Calculated properties

We ran PBEsol on Rh (space group Fm-3m) and found that its compression modulus is 286 GPa. When it is measured, the bulk modulus is 276 GPa (fcc, 298 K, annealed). We ran r2SCAN on TiCdO3 (space group #161) (remark: doubtful: it includes the strain energy of another functional's geometry) and found that its structural energy difference relative to the Imma form is -7.40 meV/atom.